dissociation of adsorbed SiCl2OCH3 into SiClOCH3* and Cl* on Si-terminated NbSi2(10-12) was studied in rev-vdW-DF2 (remark: the surface itself rearranges), where its r(Si···Cl) of the scissile bond in the transition structure equals 2.53 Å, its imaginary frequency of the transition state (magnitude, rigid slab) equals 60 cm-1, its Bader charge on the adsorbate in the transition state (net) equals -0.81 e and its zero-point energy correction to the forward activation energy equals 0.00 eV.
the reaction MoH2Cp2(g) + Si2H6(g) → MoSi2(s) + CpH(g) + 5/2 C2H2(g) + 7/2 H2(g) was studied in ωB97M(2) with measured sublimation enthalpies and rev-vdW-DF2's formation energy of the solid (remark: the same calculation in ωB97M-V missed its lab check), where its ΔH(298 K) of reaction equals 2.95 eV.
A W_Ga center in monoclinic gallium(III) oxide (on the 4i site with 6 O neighbours at a mean 2.00 Å, with chemical potentials relative to the elements of 0 eV for W and 0 eV for Ga) was studied in r2SCAN with HSE06 band edges (remark: not checked against measurements), where its energy of formation for net charge +2 with the electron chemical potential at the VBM equals -4.47 eV, its energy of formation for net charge +1 with the electron chemical potential at the VBM equals -1.47 eV, its energy of formation for net charge 0 with the electron chemical potential at the VBM equals 2.53 eV and its defect formation enthalpy with the Fermi energy at midgap equals -0.27 eV.
Within HSE06, a Si dangling bond bonded to two O atoms and one Si atom near the interface between SiO2 and Si(110) (1.4 Å into the amorphous SiO2 from interface 1, total charge -1, reaction: Si-H + H in a bond of the channel → bare Si + H2) (remark: one path at one site in one model; the bonds that change differ from those named; this method missed its lab check) is found to have an activation barrier in the forward direction of 1.78 eV.
An ordered monolayer of the carboxylic acid C3H6O2 (R-COOH → RCOO* + H*, R = ethyl, H* on a surface anion) on clean (101) facet of anatase-phase TiO2 (2.58 molecules per nm², 1 per cell) was studied in BEEF-vdW on rev-vdW-DF2 geometries (remark: not checked against measurements), where its reaction energy per molecule relative to the uncoated surface and gas-phase molecules (negative = favorable) equals -0.97 eV.
Within PBEsol on HSE06 geometries, an Al_Ti center in tetragonal STO (space group I4/mcm) (charge +1, spin 1, about C1 symmetry, nucleus: Al with 6 O at 1.87 to 1.94 Å, part of the defect, 1.94 Å from the atom with the most spin) (remark: some of the distortion may be the host's own; the isotropic part lacks core polarization) is found to have a ²⁷Al isotropic hyperfine coupling constant of -13.6 MHz and a ²⁷Al anisotropic hyperfine constant b (A∥ = a + 2b) of 0.05 MHz.
Within HSE06 on r2SCAN+rVV10 geometries, HfO2 (polar orthorhombic Pca2₁) doped with Al on 6.25% of the cation sublattice and charge-balanced by vacancies on 1.56% of O sites (clamped to the polar phase's (001) plane at -1% biaxial strain, in its own lowest orientation, one quasi-random Hf30Al2O63 cell) (remark: not checked against measurements) is found to have a ΔE_HOMO relative to the polar Pca2_1 film, aligned at the anions of 0.00 eV and a CBO with respect to the polar Pca21 film, aligned at the anions of 0.00 eV.
Within r²SCAN, Sr_Hf–H_i in monoclinic hafnia (net spin 0 μB at charge +1 and 1 μB at charge 0) (remark: one charge is never the lowest (negative U); the carrier changes its orbital on the way; the host also self-traps holes; from an extrapolated curve; such barriers missed their lab check, and real ones can be far lower) is found to have a classical barrier to hole trapping by the defect in charge state 0, from configuration-coordinate curves of 0.93 eV and a hole capture barrier from Marcus theory (initial charge state 0) of 1.04 eV.
Within PBEsol on HSE06 geometries, an N vacancy (charge -3; 4.6 Å into the amorphous Si3N4 from the interface; nearest its centre are Si at 1.4 Å, Si at 1.5 Å and N at 2.4 Å) in a stack of SiO2 on Si3N4 (remark: atoms' shifts narrowly missed their lab check; one small model of the interface; atoms move off their sites) is found to have a defect-induced N 1s core-level binding energy shift (initial-state approximation, single atom at 2.7 Å from the defect centre, lower-valued of 2 groups there) of -1.94 eV, an initial-state N 1s BE shift due to the defect for the atom with the higher of 2 distinct values 2.7 Å from its center of -1.79 eV, a defect-induced N 1s BE shift in the initial-state approximation (one atom, 2.8 Å from the defect center) of -1.76 eV, a defect-induced N 1s BE shift in the initial-state approximation (one atom, 3.0 Å from the defect center) of -1.37 eV, a defect-induced Si 2p core-level binding energy shift (initial-state approximation, single atom at 3.1 Å from the defect centre, lower-valued of 2 groups there) of -2.82 eV and an initial-state Si 2p BE shift due to the defect for the atom with the higher of 2 distinct values 3.1 Å from its center of -1.69 eV.
the first transition state in the aqueous cleavage of the Si-O bond of Si(CH3)(OCH3)(CH2OC(O)(C(CH3)(=CH2)))-OCH3 by OH⁻ (3 further explicit waters, etchant at 1 mol/L, associative path; at this point: Si-O forms) was studied in B3LYP-D4/C-PCM, where its Si–O_LG distance (LG: leaving group) equals 1.692 Å, its imaginary frequency magnitude equals 89 cm-1, its Si-O distance (forming bond) equals 2.548 Å and its forming bond–leaving group bond angle equals 176 °.
the H3PO4-facilitated splitting of the Si–N linkage of Si(NH2)2(OH)-N(SiH3)2 (a molecular model of silicon nitride) by water in aqueous media (3 further explicit waters, etchant at 1 mol/L, an alternative to the lowest path found, associative path) was studied in ωB97M-V/C-PCM//B3LYP-D4 (remark: this method missed its lab check; ωB97M-V's Si-N barriers are far below those from measured etch rates), where its largest free energy barrier at 25 °C measured from the reactants or any preceding minimum equals 90.5 kJ/mol.
the gas-phase dissociative electron attachment e⁻ + PtBr → Pt + Br⁻ was studied in B2GP-PLYP-D3(BJ)//ωB97X-D3(BJ) (remark: not checked against measurements; a ground state's spin is unsure), where its 0 K thermochemical threshold energy equals -0.37 eV.
Within PW6B95-D3(BJ)//ωB97X-D3(BJ), the gas-phase reaction between GeH4 and SiCl2 yielding the insertion product GeH3SiHCl2 is found to have a ΔH_r(T = 298 K) of -146.8 kJ/mol.
gaseous NiCl(NH2) (name: amidochloronickel) was studied in ωB97M-V//ωB97X-D3(BJ), where its E(anion//anion) − E(anion//neutral) equals -0.02 eV.
the gas-phase reaction BiF3 + H2O → BiF2(OH) + HF was studied in CCSD(T)//PBE0-D3(BJ) (remark: not checked against measurements), where its 298 K reaction enthalpy equals 22.0 kJ/mol.
The reaction OctSH → C8H17S* + H* (by S-H scission; OctSH = 1-octanethiol) on Mo(110) (clean surface) (1.54 nm² cell) was studied in r2SCAN+rVV10 (remark: not checked against measurements), where its reaction energy to the adsorbed products, relative to the separated reactants equals -4.33 eV.
Within r2SCAN+rVV10, wurtzite Zn0.67Mg0.33O with Al on 8.33% of the cation sites and compensating vacancies on 4.17% of the cation sites (stress-free, one quasi-random Zn26Mg16Al4O48 cell, single domain) is found to have a piezoelectric tensor component e33 at fixed internal coordinates of -0.38 C/m², an internal-strain part of the piezoelectric stress constant e33 of 2.15 C/m² and a clamped-ion elastic constant C33 of 292 GPa.
Reacted iPrOH (split into C3H7O (on Al) and H (on N)) on bare AlN(10-10) surface (coverage 1.08 per nm²) was studied in r2SCAN on r2SCAN+rVV10 geometries (remark: other products may be lower), where its change in the vacuum energy level from the adsorbate-free to the adsorbate-covered surface equals -0.19 eV.
Within ωB97M-V//r2SCAN+rVV10, the reaction Al* + 3 F* + HI(g) → Al vacancy + AlF2I(g) + HF(g) at a top Al atom (originally bonded to 2 O and 2 F) on amorphous Al2O3 (7.2 F nm⁻²) (1.11 nm² cell) (remark: r2SCAN+rVV10 missed its lab check on which materials etch; one patch of a glass that a learned potential made; the surface is metastable, as it has a lower form) is found to have an energy of the overall reaction per atom removed of 3.48 eV.
A Zn atom (bonded to 4 O at 1.91 to 2.05 Å) in amorphous In-Ga-Zn oxide (In:Ga:Zn = 3:1:2) (defect-free, quenched sample 7) was studied in r2SCAN with semicore states (remark: such values missed their lab check; a learned potential made the glass), where its ⁶⁷Zn NMR quadrupolar coupling parameter C_Q equals 33.9 MHz.
Within rev-vdW-DF2, substitutional Nb on one Si site 1.5 Å below the Si-terminated CoSi2(111) surface (remark: this method missed its lab check on pure metals; the thin clean slab is slightly more stable with its upper planes slid) is found to have an E_f(Nb_Si) with respect to solid Nb and Si of 0.49 eV and a segregation energy relative to the equivalent site 6.1 Å below the surface (negative if this site is favored) of 0.05 eV.
An In atom (bonded to 7 O; to 6 O without the defect; 3.91 Å from the defect) at an O vacancy holding one H (charge -1; as H on metal; the missing O was bonded to 3 In and 1 Zn; nearest metals In at 1.7 Å, Zn at 2.1 Å, In at 2.5 Å, In at 2.6 Å and In at 3.4 Å) in amorphous InGaZnO_x (In/Ga/Zn molar ratio 5/1/3) was studied in HSE06 on r2SCAN geometries (remark: such values missed their lab check, which had only other elements; a learned potential made the glass; it may ionize in a larger cell; metals trap two of the electrons, and in HSE06 such forms are almost never as stable as charge +1), where its ¹¹⁵In quadrupolar coupling constant C_Q equals 155 MHz.
Within r²SCAN, polar orthorhombic (Pca21) HfO2 with Ni on 9.38% of the cation sites and compensating vacancies on 4.69% of the O sites (stress-free, one quasi-random Hf29Ni3O61 cell) (remark: not checked against measurements) is found to have an ε_∞ (mean) of 4.68.
Within PBE0-D3(BJ)//ωB97X-D3(BJ), the gas-phase reaction Si(CH3)3(OCH3) + Si(CH3)(OSiH3)3 → Si(CH3)4 + Si(OCH3)(OSiH3)3 (second reactant: a molecular model of a methyl; surface modeled: a low-k organosilicate) (remark: not checked against measurements) is found to have a ΔH‡ (298 K, singlet path, vs. separated reactants) of 219.7 kJ/mol.
Within r2SCAN on r2SCAN+rVV10 geometries, an O atom (bonded to C; O-C 1.15 Å; one of 3 alike) of intact adsorbed W(CO)6 on bare C54-TiSi2(001) (coverage 0.64 per nm²) (remark: the thin slab distorts; the surface is metastable, as it has a lower form; at best metastable, as a reacted form is lower; a charge-transfer final state, so the main line may lie higher) is found to have a Q_Bader of O (final state, incl. core-hole charge) of -0.73 e and a core-hole-induced increase in the adsorbate's Bader electron count (overestimates CT) of 0.74.
A Ga atom (bonded to 5 O at 1.82 to 2.14 Å) in amorphous InGaZnO_x (In/Ga/Zn molar ratio 1/2/1) (defect-free, quenched sample 3) was studied in r2SCAN with semicore states (remark: such values missed their lab check; a learned potential made the glass), where its ⁷¹Ga quadrupole coupling constant (C_Q) equals -28.1 MHz.
The reaction Ge-H* + SiH2Cl2 → Ge-Cl* + SiH3Cl on H-terminated Ge(100)-(2×1), one H per surface dimer atom (1.28 nm² cell) was studied in r2SCAN+rVV10 (remark: not checked against measurements), where its reaction energy to the adsorbed products, relative to the separated reactants equals -0.11 eV, its reaction energy including product desorption, relative to the separated reactants equals 0.17 eV and its product desorption energy equals 0.28 eV.
H doping on the O site in an amorphous HfO2 capacitor stack with Ru(0001) electrodes on both sides (1.0 Å from the electrode's outer plane at interface 1, at a site bonded to 3 Hf + 1 Ru, 10.5×10¹³ per cm²) was studied in LAK (remark: one site in one model; the defect moves or rebonds away from this site; only its sign was checked against measurements), where its ΔΦ_e, positive for increasing effective work function equals -0.20 eV.
H⁺ fragment ion production via e⁻ + TeHF → TeF + H⁺ + 2e⁻ in the gas phase was studied in ωB97M-V//ωB97X-D3(BJ) (remark: not checked against measurements), where its 0 K thermochemical threshold energy equals 16.04 eV.
Within r2SCAN+rVV10, HfO2:Ta,N (antipolar Pbca, Ta = 3.12% of cations, N = 1.56% of anions) (stress-free, one quasi-random Hf31TaO63N cell) is found to have a mean Bader charge on Ta atoms of 2.96 e, a mean Bader charge on Hf atoms of 2.73 e, a mean Bader charge on N atoms of -1.66 e and a mean Bader charge on O atoms of -1.36 e.
tetragonal (P42/nmc) HfO2 with Ti on 12.5% of the cation sites (stress-free, one quasi-random Hf28Ti4O64 cell) was studied in r²SCAN (remark: the same calculation in r2SCAN+rVV10 missed its lab check; the tetragonal cell is distorted, and is tetragonal only on average; the cell is held, and may deform if free; linear only in small fields), where its orientationally averaged static dielectric constant, clamped cell equals 46.3, its smallest principal value of ε_r^S (static) equals 19.2, its intermediate principal static dielectric constant (strain-clamped) equals 44.4 and its highest principal static k value at fixed strain equals 75.4.
Within optB88-vdW//rev-vdW-DF2, cyclo-[CH2CH2CH2CH2CH2CH2] on Al-terminated Al3Ti(110) (remark: the same calculation in rev-vdW-DF2 missed its lab check on binding energies) is found to have a harmonic Gibbs free energy of adsorption at 10 Pa and 200 °C of 0.59 eV, a harmonic Gibbs free energy of adsorption at 10 Pa and 300 °C of 0.81 eV and a harmonic Gibbs free energy of adsorption at 10 Pa and 400 °C of 1.02 eV.